Computed values

PBEsol + Boltzmann transport with a constant mean free path predicts that YCuAl [P-62m] (r2SCAN structure) (remark: the same calculation in r2SCAN missed its lab check) has an apparent carrier concentration from the magnitude of the mean Hall coefficient at 295 K of 5.41 ×10²² cm⁻³ and a Hall-effect mobility at 295 K per nm of carrier mean free path of 0.789 cm2/V·s.
optB88-vdW//rev-vdW-DF2 gives the Langmuir–Hinshelwood step acac(a) + CH3OH(a) → Hacac(a) + CH3O(a) over Rh(111) (Hacac: acetylacetone (enol), acac: acetylacetonate) (remark: the same calculation in rev-vdW-DF2 missed its lab check; a lower minimum lies just before the saddle) an energy barrier measured from the isolated adsorbed reactants of 0.22 eV.
LDA gives t-phase ZrO2 (space group P42/nmc) with 6.25 cation% Te (no applied stress, one SQS realization with cell contents Zr30Te2O64) (remark: the same calculation in r2SCAN+rVV10 missed its lab check) an energy above the polar orthorhombic phase (Pca2_1) of 28.3 meV per formula unit.
HSE06 on r²SCAN+rVV10 geometries predicts that a polar o-phase (Pca21) ZrO2 (111) film with 2 layers of metal ions and vacuum on both sides (4 adsorbed H2O per face in a 46 Å² cell, negative face given 1 H⁺ taken from the positive face, polar direction c) (remark: not checked against measurements; some molecules are loosely bound and turn easily; sensitive to the arrangement of H; the k-mesh can miss a band edge) has an ionization potential of the positively poled surface of 6.99 eV, an ionization potential (IP) of the negative polar face of 6.31 eV, an electron affinity χ of the positively poled surface of 1.29 eV, an Eea (negatively polarised face) of 0.61 eV and a calculated band gap (counting any surface states) of 5.70 eV.
r²SCAN+rVV10 gives polar orthorhombic (Pca21) ZrO2 with La on 3.12% of the cation sites and Ta on 3.12% of the cation sites (0 GPa, one Zr30LaTaO64 quasirandom supercell, spatially uniform +P to −P switching, cross-plane oxygen motion through Pbcm) a cell volume per cation at the saddle point of 33.38 Å³ and a calculated band gap (at the transition state) of 4.16 eV.
PBEsol ΔSCF on r²SCAN+rVV10 geometries predicts that a surface Al atom (bonded to 6 Ni and 4 Al, and to O of the adsorbate; 0.1 Å above the adsorbate-free surface's top heavy atom) beside intact adsorbed NO on pristine NiAl (110) facet (adsorbate coverage of 1.08 per nm²) (remark: its lab check passed, but had no case like this; its calibration, in a metal, may not carry over) has an Al 2p3/2 binding energy (referenced to the Fermi level, calibrated to one measured line) of 73.05 eV.
LAK on r²SCAN geometries gives an O atom (bonded to 4 In at 2.07 to 2.21 Å) in glassy In2O3 (non-defective cell, melt-quench realization 1) (remark: such values missed their lab check; a learned potential made the glass) a C_Q(¹⁷O) of -1.43 MHz.
HSE06-D3(BJ)//r²SCAN+rVV10 gives gaseous AlF2(OCH3) (remark: only r2SCAN+rVV10 has a lab check's verdict) a dimerisation energy per dimer, negative if bound of -3.12 eV.